Simulation summary

| Crystal | Space group | System | Method | Density of states within about 0.4 eV of the Fermi energy [states/eV per atom] |
|---|---|---|---|---|
| ordered Hf0.5Zr0.5CuSn0.5Si0.5P | Pmm2 | superlattice with a 1 + 1 repeat | DFT-PBEsol | 0.189 |